crystal, symmetry, functional, result
maucherite Ni11As8, -, r²SCAN, colour CIELAB (L*) 78; colour CIELAB (a*) 2; colour CIELAB (b*) 7; colour CIELAB (C*) 7
HfMoMn4, F-43m, r²SCAN, states at the Fermi level per eV per atom of its element (Hf 5d) 0.66; states at the Fermi level per eV per atom of its element (Mo 4d) 0.81; states at the Fermi level per eV per atom of its element (Mn 3d) 0.44